NaH3O2 (Pbca) by r2SCAN+D3(BJ)-ATM → electron band mass 0.50 mₑ